DFT results

Formula & Space group & System & Functional & Result \\
\hline
CsCuO & Cmcm & temperature: 900, bands: hse06, carriers: electrons, doping: 19 & AMSET without the carriers' screening of phonons (r2SCAN's bands fitted to HSE06's, with spin-orbit coupling) & Seebeck coefficient with 10¹⁹ electrons per cm³ at 900 K by AMSET -521 μV/K; peak power factor with electrons at 900 K by AMSET 4.1 μW/(cm K²); peak power factor with electrons at 900 K by AMSET along the best axis 6.8 μW/(cm K²); ratio of the best axis's peak power factor with electrons at 900 K by AMSET to the worst axis's at that doping 4.7; peak figure of merit with electrons at 900 K for an assumed lattice 0.31 \\
AgCu3O2 & Ibam & temperature: 900, bands: hse06, carriers: electrons, doping: 19 & AMSET without the carriers' screening of phonons (r2SCAN's bands fitted to HSE06's, with spin-orbit coupling) & Seebeck coefficient with 10¹⁹ electrons per cm³ at 900 K by AMSET -424 μV/K; peak power factor with electrons at 900 K by AMSET 8.6 μW/(cm K²); peak power factor with electrons at 900 K by AMSET along the best axis 9.1 μW/(cm K²); ratio of the best axis's peak power factor with electrons at 900 K by AMSET to the worst axis's at that doping 1.2; peak figure of merit with electrons at 900 K for an assumed lattice 0.55 \\
tetragonal AgInSiTe4 & I-4 & temperature: 900, bands: hse06, carriers: electrons, doping: 19 & AMSET without the carriers' screening of phonons (r2SCAN's bands fitted to HSE06's, with spin-orbit coupling) & Seebeck coefficient with 10¹⁹ electrons per cm³ at 900 K by AMSET -438 μV/K; peak power factor with electrons at 900 K by AMSET 16.5 μW/(cm K²); peak power factor with electrons at 900 K by AMSET along the best axis 19.9 μW/(cm K²); ratio of the best axis's peak power factor with electrons at 900 K by AMSET to the worst axis's at that doping 2.0; peak figure of merit with electrons at 900 K for an assumed lattice 0.99 \\
monoclinic Zn2BiSb3 & P21/c & - & AMSET without the carriers' screening of phonons (r2SCAN's bands fitted to HSE06's, with spin-orbit coupling) & Seebeck coefficient with 10¹⁹ electrons per cm³ at 900 K by AMSET -317 μV/K; rate at which polar phonons scatter electrons in the pure crystal at 900 K 35.6 per ps \\
rhombohedral Lu2GeI2 & R-3m & temperature: 900, bands: hse06, carriers: electrons, doping: 19 & AMSET without the carriers' screening of phonons (r2SCAN's bands fitted to HSE06's, with spin-orbit coupling) & Seebeck coefficient with 10¹⁹ electrons per cm³ at 900 K by AMSET -354 μV/K; peak power factor with electrons at 900 K by AMSET 32.4 μW/(cm K²); peak power factor with electrons at 900 K by AMSET along the best axis 48.4 μW/(cm K²); ratio of the best axis's peak power factor with electrons at 900 K by AMSET to the worst axis's at that doping 165.9; peak figure of merit with electrons at 900 K for an assumed lattice 1.50 \\
tetragonal Sr4PtAs2 & I-42d & temperature: 900, bands: hse06, carriers: electrons, doping: 19 & AMSET without the carriers' screening of phonons (r2SCAN's bands fitted to HSE06's, with spin-orbit coupling) & Seebeck coefficient with 10¹⁹ electrons per cm³ at 900 K by AMSET -518 μV/K; peak power factor with electrons at 900 K by AMSET 9.2 μW/(cm K²); peak power factor with electrons at 900 K by AMSET along the best axis 20.7 μW/(cm K²); ratio of the best axis's peak power factor with electrons at 900 K by AMSET to the worst axis's at that doping 6.1; peak figure of merit with electrons at 900 K for an assumed lattice 0.71 \\
trigonal MoTeSe & P-3m1 & temperature: 900, bands: hse06, carriers: electrons, doping: 19 & AMSET without the carriers' screening of phonons (r2SCAN's bands fitted to HSE06's, with spin-orbit coupling) & Seebeck coefficient with 10¹⁹ electrons per cm³ at 900 K by AMSET -528 μV/K; peak power factor with electrons at 900 K by AMSET 98.7 μW/(cm K²); peak power factor with electrons at 900 K by AMSET along the best axis 123.8 μW/(cm K²); ratio of the best axis's peak power factor with electrons at 900 K by AMSET to the worst axis's at that doping 2.5; peak figure of merit with electrons at 900 K for an assumed lattice 3.54 \\
tetragonal Th2Ni2InBi & I-42d & temperature: 900, bands: hse06, carriers: electrons, doping: 19 & AMSET without the carriers' screening of phonons (r2SCAN's bands fitted to HSE06's, with spin-orbit coupling) & Seebeck coefficient with 10¹⁹ electrons per cm³ at 900 K by AMSET -79 μV/K; peak power factor with electrons at 900 K by AMSET 167.2 μW/(cm K²); peak power factor with electrons at 900 K by AMSET along the best axis 178.1 μW/(cm K²); ratio of the best axis's peak power factor with electrons at 900 K by AMSET to the worst axis's at that doping 1.3; peak figure of merit with electrons at 900 K for an assumed lattice 1.11 \\
rhombohedral In6MoO12 & R-3 & temperature: 900, bands: hse06, carriers: electrons, doping: 19 & AMSET without the carriers' screening of phonons (r2SCAN's bands fitted to HSE06's, with spin-orbit coupling) & Seebeck coefficient with 10¹⁹ electrons per cm³ at 900 K by AMSET -586 μV/K; peak power factor with electrons at 900 K by AMSET 0.9 μW/(cm K²); peak power factor with electrons at 900 K by AMSET along the best axis 1.0 μW/(cm K²); ratio of the best axis's peak power factor with electrons at 900 K by AMSET to the worst axis's at that doping 1.1; peak figure of merit with electrons at 900 K for an assumed lattice 0.08 \\
cubic NaCu3HfSe4 & P-43m & temperature: 900, bands: hse06, carriers: electrons, doping: 19 & AMSET without the carriers' screening of phonons (r2SCAN's bands fitted to HSE06's, with spin-orbit coupling) & Seebeck coefficient with 10¹⁹ electrons per cm³ at 900 K by AMSET -313 μV/K; peak power factor with electrons at 900 K by AMSET 5.8 μW/(cm K²); peak power factor with electrons at 900 K by AMSET along the best axis 5.8 μW/(cm K²); ratio of the best axis's peak power factor with electrons at 900 K by AMSET to the worst axis's at that doping 1.0; peak figure of merit with electrons at 900 K for an assumed lattice 0.41 \\
hexagonal Hg3Zn4Se7 & P63 & temperature: 900, bands: hse06, carriers: electrons, doping: 19 & AMSET without the carriers' screening of phonons (r2SCAN's bands fitted to HSE06's, with spin-orbit coupling) & Seebeck coefficient with 10¹⁹ electrons per cm³ at 900 K by AMSET -164 μV/K; peak power factor with electrons at 900 K by AMSET 4.3 μW/(cm K²); peak power factor with electrons at 900 K by AMSET along the best axis 4.7 μW/(cm K²); ratio of the best axis's peak power factor with electrons at 900 K by AMSET to the worst axis's at that doping 1.2; peak figure of merit with electrons at 900 K for an assumed lattice 0.30 \\
monoclinic TlCuHfS3 & P21/m & temperature: 900, bands: hse06, carriers: electrons, doping: 19 & AMSET without the carriers' screening of phonons (r2SCAN's bands fitted to HSE06's, with spin-orbit coupling) & Seebeck coefficient with 10¹⁹ electrons per cm³ at 900 K by AMSET -511 μV/K; peak power factor with electrons at 900 K by AMSET 6.5 μW/(cm K²); peak power factor with electrons at 900 K by AMSET along the best axis 16.8 μW/(cm K²); ratio of the best axis's peak power factor with electrons at 900 K by AMSET to the worst axis's at that doping 13.8; peak figure of merit with electrons at 900 K for an assumed lattice 0.45 \\
cubic Ra2YBiO6 & Fm-3m & temperature: 900, bands: hse06, carriers: electrons, doping: 19 & AMSET without the carriers' screening of phonons (r2SCAN's bands fitted to HSE06's, with spin-orbit coupling) & Seebeck coefficient with 10¹⁹ electrons per cm³ at 900 K by AMSET -411 μV/K; peak power factor with electrons at 900 K by AMSET 4.1 μW/(cm K²); peak power factor with electrons at 900 K by AMSET along the best axis 4.1 μW/(cm K²); ratio of the best axis's peak power factor with electrons at 900 K by AMSET to the worst axis's at that doping 1.0; peak figure of merit with electrons at 900 K for an assumed lattice 0.31 \\
gamma′-V2O5 & Pnma & temperature: 900, bands: hse06, carriers: electrons, doping: 19 & AMSET without the carriers' screening of phonons (r2SCAN's bands fitted to HSE06's, with spin-orbit coupling) & Seebeck coefficient with 10¹⁹ electrons per cm³ at 900 K by AMSET -551 μV/K; peak power factor with electrons at 900 K by AMSET 3.9 μW/(cm K²); peak power factor with electrons at 900 K by AMSET along the best axis 10.0 μW/(cm K²); ratio of the best axis's peak power factor with electrons at 900 K by AMSET to the worst axis's at that doping 12.7; peak figure of merit with electrons at 900 K for an assumed lattice 0.31 \\
orthorhombic Cu2O3 & Fdd2 & temperature: 900, bands: hse06, carriers: electrons, doping: 19 & AMSET without the carriers' screening of phonons (r2SCAN's bands fitted to HSE06's, with spin-orbit coupling) & Seebeck coefficient with 10¹⁹ electrons per cm³ at 900 K by AMSET -541 μV/K; peak power factor with electrons at 900 K by AMSET 80.4 μW/(cm K²); peak power factor with electrons at 900 K by AMSET along the best axis 115.3 μW/(cm K²); ratio of the best axis's peak power factor with electrons at 900 K by AMSET to the worst axis's at that doping 2.4; peak figure of merit with electrons at 900 K for an assumed lattice 2.93 \\
tetragonal Y2Bi4O8Te & P4/mmm & temperature: 900, bands: hse06, carriers: electrons, doping: 19 & AMSET without the carriers' screening of phonons (r2SCAN's bands fitted to HSE06's, with spin-orbit coupling) & Seebeck coefficient with 10¹⁹ electrons per cm³ at 900 K by AMSET -274 μV/K; peak power factor with electrons at 900 K by AMSET 2.6 μW/(cm K²); peak power factor with electrons at 900 K by AMSET along the best axis 3.6 μW/(cm K²); ratio of the best axis's peak power factor with electrons at 900 K by AMSET to the worst axis's at that doping 5.6; peak figure of merit with electrons at 900 K for an assumed lattice 0.20 \\
rhombohedral Cu3WSbTe3 & R3m & temperature: 900, bands: hse06, carriers: electrons, doping: 19 & AMSET without the carriers' screening of phonons (r2SCAN's bands fitted to HSE06's, with spin-orbit coupling) & Seebeck coefficient with 10¹⁹ electrons per cm³ at 900 K by AMSET -444 μV/K; peak power factor with electrons at 900 K by AMSET along the best axis 33.6 μW/(cm K²); ratio of the best axis's peak power factor with electrons at 900 K by AMSET to the worst axis's at that doping 1.1 \\
BaAc2ZnTe5 & I4/mcm & temperature: 900, bands: hse06, carriers: electrons, doping: 19 & AMSET without the carriers' screening of phonons (r2SCAN's bands fitted to HSE06's, with spin-orbit coupling) & Seebeck coefficient with 10¹⁹ electrons per cm³ at 900 K by AMSET -345 μV/K; peak power factor with electrons at 900 K by AMSET 2.5 μW/(cm K²); peak power factor with electrons at 900 K by AMSET along the best axis 3.9 μW/(cm K²); ratio of the best axis's peak power factor with electrons at 900 K by AMSET to the worst axis's at that doping 75.2; peak figure of merit with electrons at 900 K for an assumed lattice 0.20 \\
monoclinic Hg2Ni3O8 & C2/m & temperature: 900, bands: hse06, carriers: electrons, doping: 19 & AMSET without the carriers' screening of phonons (r2SCAN's bands fitted to HSE06's, with spin-orbit coupling) & Seebeck coefficient with 10¹⁹ electrons per cm³ at 900 K by AMSET -593 μV/K; peak power factor with electrons at 900 K by AMSET 14.5 μW/(cm K²); peak power factor with electrons at 900 K by AMSET along the best axis 17.5 μW/(cm K²); ratio of the best axis's peak power factor with electrons at 900 K by AMSET to the worst axis's at that doping 1.5; peak figure of merit with electrons at 900 K for an assumed lattice 0.97 \\
Pb3Te2Se & P-3m1 & temperature: 900, bands: hse06, carriers: electrons, doping: 19 & AMSET without the carriers' screening of phonons (r2SCAN's bands fitted to HSE06's, with spin-orbit coupling) & Seebeck coefficient with 10¹⁹ electrons per cm³ at 900 K by AMSET -203 μV/K; peak power factor with electrons at 900 K by AMSET 20.1 μW/(cm K²); peak power factor with electrons at 900 K by AMSET along the best axis 20.7 μW/(cm K²); ratio of the best axis's peak power factor with electrons at 900 K by AMSET to the worst axis's at that doping 1.0; peak figure of merit with electrons at 900 K for an assumed lattice 0.69 \\
CaMo2O4 & P-1 & temperature: 900, bands: hse06, carriers: electrons, doping: 19 & AMSET without the carriers' screening of phonons (r2SCAN's bands fitted to HSE06's, with spin-orbit coupling) & Seebeck coefficient with 10¹⁹ electrons per cm³ at 900 K by AMSET -565 μV/K; peak power factor with electrons at 900 K by AMSET 11.8 μW/(cm K²); peak power factor with electrons at 900 K by AMSET along the best axis 29.1 μW/(cm K²); ratio of the best axis's peak power factor with electrons at 900 K by AMSET to the worst axis's at that doping 9.6; peak figure of merit with electrons at 900 K for an assumed lattice 0.79 \\
Pb2HfSe4 & Pbam & temperature: 900, bands: hse06, carriers: electrons, doping: 19 & AMSET without the carriers' screening of phonons (r2SCAN's bands fitted to HSE06's, with spin-orbit coupling) & Seebeck coefficient with 10¹⁹ electrons per cm³ at 900 K by AMSET -522 μV/K; peak power factor with electrons at 900 K by AMSET 8.0 μW/(cm K²); peak power factor with electrons at 900 K by AMSET along the best axis 16.6 μW/(cm K²); ratio of the best axis's peak power factor with electrons at 900 K by AMSET to the worst axis's at that doping 4.5; peak figure of merit with electrons at 900 K for an assumed lattice 0.56 \\
hexagonal Mo2Te3Se & P63/mmc & temperature: 900, bands: hse06, carriers: electrons, doping: 19 & AMSET without the carriers' screening of phonons (r2SCAN's bands fitted to HSE06's, with spin-orbit coupling) & Seebeck coefficient with 10¹⁹ electrons per cm³ at 900 K by AMSET -522 μV/K \\
rhombohedral AgCuSc2Te4 & R3m & temperature: 900, bands: hse06, carriers: electrons, doping: 19 & AMSET without the carriers' screening of phonons (r2SCAN's bands fitted to HSE06's, with spin-orbit coupling) & Seebeck coefficient with 10¹⁹ electrons per cm³ at 900 K by AMSET -462 μV/K; peak power factor with electrons at 900 K by AMSET 26.9 μW/(cm K²); peak power factor with electrons at 900 K by AMSET along the best axis 39.3 μW/(cm K²); ratio of the best axis's peak power factor with electrons at 900 K by AMSET to the worst axis's at that doping 13.7; peak figure of merit with electrons at 900 K for an assumed lattice 1.29 \\